Calculated properties

r²SCAN gives CsBaF3 (cesium barium fluoride) in R-3 a net magnetic moment μ of 0.00 μ_B/atom.

r2SCAN+rVV10 predicts that Hg4AsI5 in Cmce has a computed energy gap of 1.35 eV.

r²SCAN gives KCuPdO2 (potassium copper palladium oxide) in Imma a formation energy of -0.90 eV per atom.

r2SCAN+rVV10 predicts that ordered LaCuSb1.5As0.5 in I4mm has a cell volume per atom of 23.7 A^3/atom.

r2SCAN+rVV10 predicts that Be2CrCl6 (beryllium chromium chloride) in C2/m has a formation energy of -1.60 eV per atom.

HSEsol gives K2AuInSb2 (potassium gold indium antimonide) in Pmm2 a computed energy gap of 0.00 eV.

PBE gives AlCrO2(OH)2 in Pc a ρ_calc of 3.56 g/cm³, a ΔE vs. competing phases of 11 meV atom⁻¹ and a cohesive energy (E_coh) of 5.02 eV per atom.

r2SCAN+rVV10 predicts that rhenium oxytrichloride in C2/m (remark: the magnetic order is undecided) has a net magnetic moment μ of 0.05 μ_B/atom.